Calculated properties

We ran PET-MAD-S 1.6 (machine-learned potential) on Ag1 Ru1 Zn2 [Fm-3m, No. 225] and found that its volume is 14.1 Å³ per atom.

When KLiF2 [R-3m] is calculated with DD-r2SCANH, the calculated band gap is 11.79 eV.